Simulation summary

Zr3Ti2Zn, (110) film, about 9 Å thick, with Mn for the outermost Ti | GGA-PBEsol | mean density of states in a window of roughly ±0.2 eV centred on E_F: 1.087 states/eV per atom
Sr2Rh4BiSb3 [No. 21], neutral V_Rh center (site 2 of 3), 30-atom cell, from the pure elements | HSE06 (remark: doubtful: it includes the strain energy of another functional's geometry) | formation enthalpy: 1.0 eV
Hf5MnRh4 [P4/mmm] | r²SCAN | atomic volume: 17 Å3/atom
La2Ni2O5 [C2/c] | EV93 (remark: doubtful: the moment doesn't fit the electron count, so bands are partly filled on this k-mesh) | maximum local spin moment: 1.464 Bohr magnetons
Ni2AgSb4 [C2/m] | GGA-PBEsol | mean density of states in a window of roughly ±0.4 eV centred on E_F: 0.393 states/eV per atom
Sr2PdZnAl6 [R-3], Si substituting for Al, 1 in 24 | GGA-PBEsol | mean density of states in a window of roughly ±0.4 eV centred on E_F: 0.312 states/eV per atom
NbCoAl5 [No. 123], neutral V_Nb center, 28-atom cell | HSE06 | mean density of states in a window of roughly ±0.4 eV centred on E_F: 0.283 states/eV per atom
4Ha-TaSe2, atomically thin sheet, 1 layer | LDA | mean density of states in a window of roughly ±0.2 eV centred on E_F: 0.844 states/eV per atom
TaTe2H [No. 160], neutral H_i center, 28-atom cell, from the pure elements | rVV10 | formation enthalpy: 1.8 eV
LiYI2Br2 [P2/m] | HSE06+D3 | formation energy referenced to the P2/m phases of LiYI4 and LiYBr4: 2.990 meV per atom
Nb4Ru5Co [C2/m], (110) surface, 11.9 Å film | r²SCAN | γ_surf: 2.8 J m⁻²
In3Al3P4Sb2 [No. 1], neutral V_P center (site 2 of 4), 24-atom cell, from the pure elements | AM05 (remark: doubtful: it includes the strain energy of another functional's geometry) | formation enthalpy: 2.9 eV
Nb3Ir [No. 223], Lu_Nb center, 4.17% Lu | HISS | mean density of states in a window of roughly ±0.4 eV centred on E_F: 0.377 states/eV per atom
In2Ga6As6BiP [No. 6] | r²SCAN | ΔH_f: -0.3 eV per atom
URhSn [No. 189] | LDA | magnetic moment per atom: 0.7 Bohr magnetons per atom
In3GaAs4 [P3m1], (11-20) surface, 10.5 Å film | GGA-PBEsol | EA: 4.2 eV